{"compound": "CsHF2", "space_group": "C2/m", "method": "rev-vdW-DF2", "electron effective mass m* [m_0]": 0.57}
{"compound": "CdPb3S2Se2", "space_group": "R-3m", "method": "r²SCAN+rVV10", "electron effective mass m* [m_0]": 0.25}
{"compound": "ordered Mg0.8Zn0.2Se", "space_group": "I-4m2", "method": "BLYP", "electron effective mass m* [m_0]": 0.18}
{"compound": "GaAl3S4I4", "space_group": "Cm", "method": "r²SCAN+D3(BJ)", "electron effective mass m* [m_0]": 0.49}
{"compound": "rhombohedral AlBiO3", "space_group": "R3c", "method": "LDA", "electron effective mass m* [m_0]": 0.39}
{"compound": "Ba3MgGe2", "space_group": "Ibam", "method": "HISS", "electron effective mass m* [m_0]": 0.30}
{"compound": "Ba4H4Se4I3Br", "space_group": "Cm", "method": "r2SCAN", "remark": "doubtful", "electron effective mass m* [m_0]": 0.73}
{"compound": "Na2Li2ZrS3O", "space_group": "Cm", "method": "PBEsol", "electron effective mass m* [m_0]": 1.39}
{"compound": "WPtSrO6", "space_group": "P312", "method": "SCAN+rVV10", "electron effective mass m* [m_0]": 2.55}
{"compound": "In2KClBr2", "space_group": "I4/mmm", "method": "optB86b-vdW", "electron effective mass m* [m_0]": 0.31}
{"compound": "NiLaO6I", "space_group": "P312", "method": "SOGGA", "electron effective mass m* [m_0]": 2.14}
{"compound": "Cd3MgS2Se2", "space_group": "R3m", "method": "HSE03", "electron effective mass m* [m_0]": 0.16}